DFT results

InYO3 [R32] by DFT-PBEsol -> static dielectric constant ε0 14.6; vs lab value: InYO3 (hexagonal, P63cm): static permittivity = 10 (298 K, impedance analysis)
Al3In2GaP3As3 [Cm] by DFT-PBEsol (remark: doubtful) -> static dielectric constant ε0 12.7
AgNa3Li4S4 [P-43m] by DFT-PBE -> static dielectric constant ε0 10.2
Al4SbPAs2 [Pm] by DFT-PBEsol (remark: doubtful) -> static dielectric constant ε0 12.0
Ga3ScO6 [R3] by DFT-PBE -> static dielectric constant ε0 18.2
ZnSiN2 [R3m] by DFT-PBEsol (remark: doubtful) -> static dielectric constant ε0 10.9
Zn3MgSi4O12 [C2] by DFT-PBEsol -> static dielectric constant ε0 8.0
GaCl3 [C2/m] by PBE+D3(BJ) -> static dielectric constant ε0 7.8